DFT results

V2OF4 (space group C2/c, No. 15) by HSE06 hybrid DFT => max abs(m) in V atomic spheres 1.46 μB, max abs(m) in O atomic spheres 0.17 μB
MnBaF6 (space group R-3m, No. 166) by HSE06 hybrid DFT => max abs(m) in Mn atomic spheres 2.53 μB
C3H4FeO5 (space group Pc, No. 7) by HSE06 hybrid DFT => max abs(m) in Fe atomic spheres 3.50 μB
RhNiAc2O6 (space group P21/c, No. 14) by HSE06 hybrid DFT => max abs(m) in Ni atomic spheres 1.68 μB, max abs(m) in Rh atomic spheres 0.57 μB
Ag3Br2Cl4 (space group C2/m) by HSE06 hybrid DFT => max abs(m) in Ag atomic spheres 0.37 μB, max abs(m) in Cl atomic spheres 0.12 μB
Fe4HoBaO7 (space group P1, No. 1) by HSE06 hybrid DFT (remark: 4f moments left out) => max abs(m) in Fe atomic spheres 3.76 μB, max abs(m) in O atomic spheres 0.22 μB
PtMgBiO6 (space group P42nm, No. 102) by HSE06 hybrid DFT => max abs(m) in Pt atomic spheres 0.34 μB, max abs(m) in O atomic spheres 0.18 μB
Cu2C2N3H2Cl2 (space group Imma, No. 74) by HSE06 hybrid DFT => max abs(m) in Cu atomic spheres 0.70 μB